{"formula": "AlHTe", "sg": "I212121", "xc": "r2SCAN", "crystallographic density D_x [g/cc]": 3.46, "atomisation energy per atom [eV atom⁻¹]": 2.93}